Simulation summary

Sc(Zr) (next to 2 N and 2 Ru) in orthorhombic zirconium ruthenium nitride (Zr4RuN2) in Cmcm (1/16 substitution) was studied in BEEF-vdW (remark: doubtful: it includes the strain energy of another functional's geometry), where its substitution energy E_sub equals 0.19 eV.
Within r2SCAN+SOC, Cd(Nb) in CuAu-type NbIr (1/16 substitution) is found to have a substitution energy E_sub of 1.60 eV.
Within PBEsol, Sb substituting for Se (site 1 of 2) in ScInSe2 in R3m (1 in 26) is found to have a substitution energy E_sub of 1.93 eV.
Within MS2, Pb(Al) in tetragonal Hf-Ti-Al compound HfTi2Al4 in I4/mmm (1/16 substitution) (remark: doubtful: it includes the strain energy of another functional's geometry) is found to have a substitution energy E_sub of 0.98 eV.
Within optB88-vdW, Mg substituting for Sn in D019 Ti3Sn in P63/mmc (1 in 6) is found to have a substitution energy E_sub of 1.60 eV.
Within LDA, Pt substituting for Rh (site 1 of 2) in Ti6Rh7Al16 in Fm-3m (1 in 7) is found to have a substitution energy E_sub of -0.47 eV.
Within r2SCAN+rVV10, Re substituting for Co in Co3Si in P63/mmc (1 in 18) is found to have a substitution energy E_sub of 0.52 eV.
Within PET-OMat-S (machine-learned potential), Ge(Ga) in cubic Hf-Co-Ni-Ga compound HfCoNiGa in F-43m (1/8 substitution) is found to have a substitution energy E_sub of 0.14 eV.